First-principles data

PBE predicts that the (001) surface of rock-salt AgBr [Fm-3m] (14.6 Å film) has a mean nearest-neighbour distance of 2.884 Å, a z_max − z_min of the slab's atomic positions of 11.84 Å and a shortest interatomic contact of 2.832 Å.

PBEsol gives the A-lanthanum oxide(0001) surface (film thickness 6.0 Å) a mean nearest-neighbour distance of 2.409 Å, a z_max − z_min of the slab's atomic positions of 4.160 Å and a shortest interatomic contact of 2.337 Å.

PBE gives the thallium chloride(0 0 1) surface [Fm-3m] (film thickness 16.3 Å) a mean nearest-neighbour distance of 3.142 Å, a z_max − z_min of the slab's atomic positions of 12.96 Å and a shortest interatomic contact of 3.110 Å.

PBE gives the (110) surface of L10 NiFe [P4/mmm] (8.9 Å film) a mean nearest-neighbour distance of 2.482 Å, a z_max − z_min of the slab's atomic positions of 7.083 Å and a shortest interatomic contact of 2.465 Å.